Calculated properties

| formula | space group | case | theory | remark | result |
|---|---|---|---|---|---|
| gaseous GaMe(hfac) | - | name: (hexafluoroacetylacetonato)(methyl)gallium | B2GP-PLYP-D3(BJ)//ωB97X-D3(BJ) | not checked against measurements | vertical ionization potential 7.05 eV; adiabatic ionization energy 6.63 eV; EA (vertical) 0.79 eV |
| Ru(0001) fully covered with fcc-site H | - | surface Ru atom (bonded to 2 H and 9 Ru, and to Mo of the adsorbate; 0.7 Å above the adsorbate-free surface's top heavy atom) beside reacted Mo(NMe2)4 (turned into C8H25MoN4 (with H from the slab, on Ru)), adsorbed at an areal density of 0.99/nm² | r²SCAN on r²SCAN+rVV10 geometries | other products may be lower | ground-state QTAIM charge of Ru -0.05 e; final-state Bader charge of Ru, including the core-hole charge -0.33 e |
| the gas-phase reaction AlBr3 + HF → AlFBr2 + HBr | - | - | ωB97M(2)//PBE0-D3(BJ) | not checked against measurements; the saddle lies below the separated products; the reactants first form a complex; the barrier from the reactants' complex may be much higher | one-step barrier height in enthalpy at 298 K with respect to the free reactants -30.1 kJ mol⁻¹ |
| MeOH adsorbed on bare anatase TiO2(101) | - | intact molecule, surface coverage 0.86 nm^-2 | HSE06-D3//r²SCAN+rVV10 | - | Ead (negative values indicate attraction to the surface) -1.10 eV |
| CaF2-type nickel disilicide | - | - | RPBE + Boltzmann transport | the same calculation in r2SCAN missed its lab check | carrier mean free path of the electrons at 295 K, as the ρλ product over the electron-phonon resistivity 10.9 nm; electronic mean free path at 295 K, weighted by contribution to the current 12.3 nm |
| the gas-phase protolysis SiHCl3 + HCOOH → SiCl3OCHO + H2 | - | - | ωB97X-D3(BJ) | - | R_Si–H (reacting bond in reactant 1) 1.47 Å; Mayer's bond order for the reacting silicon-hydrogen bond in the first-listed reactant 0.94; Hirshfeld charge of Si in the first reactant 0.35 e; reacting H-O bond distance in reactant 2 0.97 Å; Mayer bond order in reactant 2 of the H–O bond involved in the reaction 0.95 |
| α-Ga2O3 | R-3c | Sb on Ga's site, charge +2, no free-carrier scattering, 1e20 defects/cm³ | PBEsol (partly with r²SCAN force constants) + T-matrix and Boltzmann transport | the same calculation in r2SCAN missed its lab check on dopants that give free carriers; the defect's scattering is probably a little low | mode-averaged phonon-defect scattering rate at ν = 1.5 THz 0.61 ns⁻¹; mode-averaged phonon-defect scattering rate at ν = 2 THz 2.3 ns⁻¹; mode-averaged phonon-defect scattering rate at ν = 3 THz 27 ns⁻¹; mode-averaged phonon-defect scattering rate at ν = 4 THz 58 ns⁻¹; mode-averaged phonon-defect scattering rate at ν = 6 THz 53 ns⁻¹; mode-averaged phonon-defect scattering rate at ν = 8 THz 110 ns⁻¹ |
| β-Si3N4(0001) functionalized with NH2 at 6.0/nm² and NH at 6.0/nm² | - | band of the Si-C stretch of CH2 bonded to C and Si (mixed with the skeletal bend at Si bonded to C, two Cl and N; 2 modes per cell) at the reacting site after the step N-H* + Si(nPr)Cl3 → N-Si(nPr)Cl2* + HCl, 1.5 nm² surface cell | r²SCAN+rVV10 | the product may have lower forms | mean bond length ⟨r⟩ of the stretching bonds 1.853 Å; Cartesian interatomic force constant along the bond 15.2 eV/Å²; relative contribution of the named vibration to the band 24 % |
| a 3-atom Al cluster on TiN(111), with a full layer of NH in the places of the next N | - | lowest form found, unreacted with the surface | PBEsol | the same calculation in r2SCAN+rVV10 missed its lab check; an idealized termination | energy gain per atom on clustering of isolated adatoms (positive if clustering is favorable) -0.23 eV; energy cost of splitting off one atom as an isolated adatom -0.44 eV; energy per metal atom referenced to the bulk phase of the metal 0.27 eV; average binding energy per atom of the supported cluster, free-atom reference (positive = bound) 3.54 eV |
| N in place of one Si atom 4.4 Å below the Co/Si-terminated CoSi(100) surface | - | - | rev-vdW-DF2 | - | h_N above the clean-surface top atomic plane -4.66 Å; distance of N from the ideal lattice position 0.55 Å; d_min(N–Co) 1.85 Å; q_Bader(N) -0.82 e; maximum host-atom displacement 0.12 Å |
| Ir(CH2CHCHCH2)* → Ir* + CH2CHCHCH2* on the Ir(111) surface | - | - | harmonic transition-state theory on rev-vdW-DF2 | this method missed its lab check on barriers | log10 of the forward rate coefficient in s⁻¹ at 200 °C 0.6; log10 of the forward rate coefficient in s⁻¹ at 300 °C 2.4; log10 of the forward rate coefficient in s⁻¹ at 400 °C 3.7; log10(k_rev/s⁻¹) at 300 °C, per site at unit coverages 7.4 |
| aqueous H2O + SiF3(OB(OH)2) reaction that gives B(OH)3 + SiF3(OH) | - | un-ionized molecules at 1 M in pure water, without explicit solvation | DLPNO-CCSD(T)/CBS//B3LYP-D4 plus ωB97M-V/SMD solvation | checked against only a few measurements | ΔG of reaction (25 °C) -13.5 kJ mol⁻¹ |
| reaction HCl* → Cl* + H* on Si-terminated C54-TiSi2(111) precovered with 7.3 Cl per nm² | - | supercell area of 1.36 nm² | r²SCAN+rVV10//rev-vdW-DF2 | the same calculation in rev-vdW-DF2 missed its lab check on clean surfaces' barriers; the surface itself rearranges; an adsorbed state may be short-lived; the layer has a lower arrangement that the search missed; counts from the reactant's rearranged layer; the top may be too high, as its layer is in a higher form than the reactant's; may include a further rebuilding of the surface | transition-state energy relative to the separately adsorbed products 1.36 eV |
| gaseous La(NH2)2 | - | name: diamidolanthanum | PBE0-D3(BJ)//ωB97X-D3(BJ) | not checked against measurements | vertical ionization potential 5.00 eV; adiabatic ionization energy 4.86 eV; EA (vertical) 0.56 eV; adiabatic electron affinity 0.56 eV; anion vertical detachment energy 0.60 eV |
| amorphous indium gallium oxide (In:Ga = 1:5 in atomic ratio) with interstitial hydrogen | - | - | HSE06 | a learned potential made the glass; not checked against measurements; a larger cell would probably lower r2SCAN's barrier at some sites | σ_sites of the minimum single-hop barrier for H moving from a metal to a hydroxyl, q = -1 0.31 eV |
| gallium zinc oxide (amorphous, 1 Ga per 1 Zn) | - | O atom (neighbours Ga at 1.88 Å (which has 4 O), Ga at 1.91 Å (4 O), Zn at 2.13 Å (4 O), Zn at 2.28 Å (4 O); 2.75 Å from the defect) at interstitial H (charge -1; as H on metal; nearest metals Zn at 1.6 Å, Ga at 2.6 Å, Zn at 2.6 Å, Zn at 3.0 Å and Ga at 3.1 Å) | LAK ΔSCF on r²SCAN geometries | not checked against measurements; a learned potential made the glass; usually not the lowest form at this charge; without the cell's charged background, about 0.2 eV higher per unit of positive charge | O 1s core-level binding energy shift relative to the O average in the defect-free film -0.16 eV |
| osmium monosilicide | Pm-3m | Os monovacancy (V_Os) | RPBE + defect scattering theory | not checked against measurements; may not be converged with the cell's size; spin-orbit coupling would change it | specific residual resistivity (dilute limit) 4.09 μΩ cm per at.% |
| gaseous CHCl | - | name: chloromethylene | PBE0-D3(BJ)//ωB97X-D3(BJ) | not checked against measurements | anion vertical detachment energy 1.68 eV |
| amorphous mixed oxide of indium, gallium and zinc in the atomic proportions 3:1:2 | - | O atom (bonded to 3 In and 1 Ga at 1.94 to 2.28 Å), defect-free, melt-quenched sample 4 | r²SCAN with semicore states | such values missed their lab check; a learned potential made the glass | ¹⁷O C_Q -2.88 MHz |
| N(CH3)3(a) → CH3N(CH2)CH3(a) + H(a) on the Al-terminated (110) face of Al3Ta | - | - | optB88-vdW//rev-vdW-DF2 | not checked against measurements | reaction energy relative to isolated adsorbed species, without coadsorbate interactions 0.28 eV |
| a free-standing (110) film of 8 cation layers cut from polar orthorhombic (Pca21) ZrO2 | - | polar axis c, with 1 HF taken up on each face per 37 Å² cell | r²SCAN+rVV10 | not checked against measurements | relative polar displacement (film center/bulk, along P_bulk) 90 %; absolute in-plane polar displacement of the cations with respect to the anions at mid-film 0.260 Å; absolute out-of-plane polar displacement of the cations with respect to the anions at mid-film 0.000 Å |
| indium gallium oxide (amorphous, 3 In per 1 Ga) | - | O atom (neighbours Ga at 1.84 Å (which has 4 O), In at 2.08 Å (5 O), In at 2.13 Å (5 O); 2.16 Å from the defect) at an O vacancy (charge +2; the missing O was bonded to 4 In; nearest metals In at 2.3 Å, In at 2.3 Å, In at 2.5 Å, In at 3.0 Å and In at 3.2 Å) | r2SCAN | not checked against measurements; a learned potential made the glass; includes a lasting rearrangement of the glass; without the cell's charged background, about 0.2 eV higher per unit of positive charge; with the core hole its sign may differ | initial-state chemical shift of the O 1s binding energy from its mean in the defect-free film 0.71 eV; O 1s binding energy shift in the initial-state approximation, relative to the same atom without the defect 0.77 eV |
| reaction GeBrI3⁺(g, rearranged) → GeBrI2(g) + I⁺(g) | - | - | ωB97M-V//ωB97X-D3(BJ) | not checked against measurements | energy of dissociation at 0 K 3.28 eV |
| gaseous Sr(OMe)2 | - | - | PBE0-D3(BJ) | - | total dipole moment 4.07 D; ε_HOMO -6.17 eV; theoretical H-L gap 4.84 eV; ZPE 210.7 kJ mol⁻¹; standard-state entropy at 298 K 400 J/(mol K); harmonic frequency of the strongest IR band 1179 1/cm |